Computed values

compound & symmetry & system & theory & remark & result \\
\hline
AuGaMg$_2$O$_4$ & I$\bar{4}$2m & at the lattice parameters of AgMg$_2$GaO$_4$ & LDA & - & density of electronic states g(E) within roughly 0.2 eV on either side of the Fermi level 0.145 states/eV per atom \\
S$_2$SeTeW$_2$ & P1 & - & LDA & doubtful: it includes the strain energy of another functional's geometry & enthalpy of formation -0.65 eV per atom \\
MoNbV$_4$ & I$\bar{4}$m2 & - & PBEsol & - & density of electronic states g(E) within roughly 0.4 eV on either side of the Fermi level 0.864 states/eV per atom; highest zone-center phonon frequency of the computed cell 411.9 cm^-1; E$_{mix}$ (ref. NbV$_2$ and MoV$_2$, both Fd$\bar{3}$m) -26.62 meV atom⁻¹ \\
sphalerite-type CdSe & - & under biaxial strain of +2% in the (110) plane, other dimensions fixed & AM05 & - & strain-induced change in total energy 8.197 meV atom⁻¹; mean biaxial stress (tension positive) 2.156 GPa \\
rhombohedral InSe & - & under 1.5 GPa pressure & LDA & - & atomic volume 26.7 A^3/atom \\
Ba2CaTa2O8 & R-3m & - & MS-B86bl & doubtful: the cell and its end members may not have kept one structure & E$_{mix}$ (ref. Ba$_3$Ta$_2$O$_8$ and Ca$_3$Ta$_2$O$_8$, both R$\bar{3}$m) 41.67 meV atom⁻¹ \\
WCo2 & Fd-3m & - & MS0 & - & net spin moment 1.04 μB per atom \\
AlGaP$_2$ & Pmn2$_1$ & - & PBEsol on HSE06 bands with spin–orbit coupling & - & mean mobility of electrons over crystal directions at room temperature 362.3 cm²/Vs; hole mobility at room temperature averaged over x, y and z 160.2 cm²/Vs \\
S$_5$Se$_3$Sn$_4$ & Pm & - & r2SCAN+D3(BJ) & - & orientationally averaged effective hole mass (harmonic average) 0.640 m_0 \\
Hf2TiSeS5 & P1 & - & HSE03 & - & orientationally averaged effective hole mass (harmonic average) 0.649 m_0 \\
Ga$_2$LuPt$_2$Sr & P$\bar{3}$m1 & - & r2SCAN & - & ρ$_{ph}$(300 K) in the ab plane 17.33 uOhm cm; c-axis ρ$_e$-ph at room temperature 71.06 uOhm cm; λ 0.507; mean free path l$_e$ of conduction electrons at room temperature 5.775 nm \\
Ta2CoNi3 & R-3m & - & r2SCAN & without LO-TO splitting & highest-frequency Γ mode without LO–TO splitting 405 cm^-1 \\